compound	symmetry	functional	remark	result
ScBrI₂	Cm	r2SCAN+D3(BJ)	doubtful	me* 2.84 m₀
chalcopyrite LiInS2	I-42d	r2SCAN+rVV10	-	formation energy -1.18 eV atom⁻¹